{"compound": "Ti6RuAlC4", "space_group": "P-6m2", "method": "GGA-PBEsol", "elastic constant C33 [GPa]": 362.6, "elastic constant C44 [GPa]": 76.25, "Poisson's ratio (Hill average)": 0.259, "longitudinal speed of sound in a polycrystal [km/s]": 8.025, "transverse speed of sound in a polycrystal [km/s]": 4.576, "elastic Debye temperature [K]": 661.9}
{"compound": "Y3Pd2Zn", "space_group": "#123", "method": "GGA-PBEsol", "elastic constant C33 [GPa]": 127.6, "elastic constant C44 [GPa]": 36.19, "Drude plasma energy (mean over directions) [eV]": 4.359, "Drude plasma energy (in the basal plane) [eV]": 4.878, "Drude plasma energy (along c) [eV]": 3.066, "resistivity times mean free path, ρλ (mean over directions) [10⁻¹⁶ Ω m²]": 12.75}
{"compound": "Rb2TiCl4Br2", "space_group": "I4/mmm", "method": "GGA-PBEsol", "elastic constant C33 [GPa]": 18.48, "elastic constant C44 [GPa]": 8.62, "Poisson's ratio (Hill average)": 0.275, "longitudinal speed of sound in a polycrystal [km/s]": 2.562, "transverse speed of sound in a polycrystal [km/s]": 1.428, "elastic Debye temperature [K]": 154.9}
{"compound": "Hf4AuSnN2", "space_group": "#187", "method": "GGA-PBEsol", "elastic constant C33 [GPa]": 299.7, "elastic constant C44 [GPa]": 100.2, "Poisson's ratio (Hill average)": 0.286, "longitudinal speed of sound in a polycrystal [km/s]": 4.632, "transverse speed of sound in a polycrystal [km/s]": 2.536, "elastic Debye temperature [K]": 334.8}
{"compound": "Mg2Ni3As", "space_group": "#166", "method": "GGA-PBEsol", "elastic constant C33 [GPa]": 275.7, "elastic constant C44 [GPa]": 60.22, "Poisson's ratio (Hill average)": 0.276, "longitudinal speed of sound in a polycrystal [km/s]": 6.014, "transverse speed of sound in a polycrystal [km/s]": 3.344, "elastic Debye temperature [K]": 467.5}
{"compound": "BaMg2AuZn", "space_group": "#107", "method": "GGA-PBEsol", "elastic constant C33 [GPa]": 56.75, "elastic constant C44 [GPa]": 21.39, "Drude plasma energy (mean over directions) [eV]": 4.994, "Drude plasma energy (in the basal plane) [eV]": 5.035, "Drude plasma energy (along c) [eV]": 4.910, "resistivity times mean free path, ρλ (mean over directions) [10⁻¹⁶ Ω m²]": 12.81}
{"compound": "RbLi2F3", "space_group": "#139", "method": "GGA-PBEsol", "elastic constant C33 [GPa]": 86.74, "elastic constant C44 [GPa]": 18.69, "Poisson's ratio (Hill average)": 0.341}
{"compound": "Y3AuZn2", "space_group": "#164", "method": "GGA-PBEsol", "elastic constant C33 [GPa]": 129.8, "elastic constant C44 [GPa]": 32.05, "Drude plasma energy (mean over directions) [eV]": 3.350, "Drude plasma energy (in the basal plane) [eV]": 3.644, "Drude plasma energy (along c) [eV]": 2.665, "resistivity times mean free path, ρλ (mean over directions) [10⁻¹⁶ Ω m²]": 17.45}
{"compound": "RuCu8", "space_group": "#139", "method": "GGA-PBEsol", "elastic constant C33 [GPa]": 213.8, "elastic constant C44 [GPa]": 93.76, "Poisson's ratio (Hill average)": 0.364, "longitudinal speed of sound in a polycrystal [km/s]": 5.134, "transverse speed of sound in a polycrystal [km/s]": 2.372, "elastic Debye temperature [K]": 351.1}
{"compound": "VHfTaC3", "space_group": "#164", "method": "GGA-PBEsol", "elastic constant C33 [GPa]": 545.2, "elastic constant C44 [GPa]": 239.5, "Poisson's ratio (Hill average)": 0.210, "longitudinal speed of sound in a polycrystal [km/s]": 7.082, "transverse speed of sound in a polycrystal [km/s]": 4.290, "elastic Debye temperature [K]": 642.2}
{"compound": "CsNaOsO4", "space_group": "I-4", "method": "HSE", "elastic constant C33 [GPa]": 23.65, "elastic constant C44 [GPa]": 3.89, "Poisson's ratio (Hill average)": 0.326, "longitudinal speed of sound in a polycrystal [km/s]": 2.354, "transverse speed of sound in a polycrystal [km/s]": 1.196, "elastic Debye temperature [K]": 138.4}
{"compound": "LaNaOTe", "space_group": "#129", "method": "BEEF-vdW", "elastic constant C33 [GPa]": 74.94, "elastic constant C44 [GPa]": 23.67, "Poisson's ratio (Hill average)": 0.265, "longitudinal speed of sound in a polycrystal [km/s]": 4.086, "transverse speed of sound in a polycrystal [km/s]": 2.310, "elastic Debye temperature [K]": 262.9}